Computed values

CeAgSb2 in P4/nmm | r²SCAN (remark: doubtful: it includes the strain energy of another functional's geometry) | formation energy -0.74 eV per atom
SSeW, two-dimensional structure, in-plane εxx = εyy = -0.5% | PBEsol | ionization energy 5.35 eV
TiWCo4 in F-43m | MACE-MPA-0 (machine-learned potential) | volume 12.2 Å³ per atom
GaInP2 in Cm, +0.75% uniaxial strain parallel to [100] | GFN1-xTB (tight binding) | volume 24.2 Å³ per atom
MnIrSi in Pnma | PBEsol | density 11.27 g/cm³ | mean distance to the nearest neighbour 2.415 Å | lattice constant a 5.898 Å | lattice constant b 3.827 Å | lattice constant c 7.188 Å | mean distance from the Ir site to its 4 nearest neighbours 2.375 Å
As3In4P in Pmm2 | PBE | lowest optical phonon at the zone centre (negative if imaginary) 47.30 cm⁻¹
B2 FLi | r²SCAN | computed smallest direct gap 10.01 eV; vs experiment: FLi (Fm-3m): band gap 13.7 eV (single crystal, optical absorption)
Sc3LaO6 in R3 | RPBE | computed smallest direct gap 4.225 eV